* NbTe2, two-dimensional crystal: MS2 density of states within about 0.2 eV of the Fermi level 0.717 states/eV per atom
* Pb2RuSnO6 [P4/mmm, tetragonal]: DFT (PBE) density of states within about 0.2 eV of the Fermi level 0.341 states/eV per atom, spin polarisation near the Fermi level -7.86 %
* NbMoN2 [Pmm2, orthorhombic], constrained to the WMoN2 lattice: RPBE density of states within about 0.2 eV of the Fermi level 0.405 states/eV per atom
* LiIn [Fd-3m, cubic]: DFT (PBE) density of states within about 0.2 eV of the Fermi level 0.208 states/eV per atom, mean Fermi velocity 6.284 10⁵ m/s
* Ta2TiC3 [P-3m1], -3.6% uniaxial strain along [0001]: WC density of states within about 0.2 eV of the Fermi level 0.316 states/eV per atom
* TiAl [P4/nmm, tetragonal], uniaxial ε_[100] = -1.5%, ε⊥ = 0: vdW-DF-cx density of states within about 0.2 eV of the Fermi level 0.909 states/eV per atom, energy relative to the unstrained cell 2.156 meV/atom, uniaxial stress, positive in tension -3.059 GPa
* L12 Pt3Sn [Pm-3m]: DFT (PBEsol) density of states within about 0.2 eV of the Fermi level 0.296 states/eV per atom, mean Fermi velocity 3.160 10⁵ m/s, shear modulus (Hill average) 69.36 GPa, Young's modulus (Hill average) 189.2 GPa, elastic constant C11 307.1 GPa, elastic constant C12 193.5 GPa
* ZrTaGe2 [Pmm2], at 10 GPa: DFT (PBE) density of states within about 0.2 eV of the Fermi level 0.446 states/eV per atom
* GaVCGe [P3m1, trigonal]: DFT (PBEsol) density of states within about 0.2 eV of the Fermi level 0.601 states/eV per atom, spin polarisation near the Fermi level -18.71 %, largest spin moment on one atom 1.401 μB
* MnFe4Pt5 [P2/m, monoclinic]: r²SCAN+rVV10 (remark: not the ground state) density of states within about 0.2 eV of the Fermi level 0.578 states/eV per atom, spin polarisation near the Fermi level -46.52 %, largest spin moment on one atom 3.867 μB
* TiNbO4 [Cmmm, orthorhombic], +3% isotropic strain within the (001) plane: DFT (PBE) density of states within about 0.2 eV of the Fermi level 0.485 states/eV per atom
* AgSb2Au [Cmmm, orthorhombic], under 1.5 GPa: DFT (PBE) density of states within about 0.2 eV of the Fermi level 0.396 states/eV per atom, mean Fermi velocity 11.82 10⁵ m/s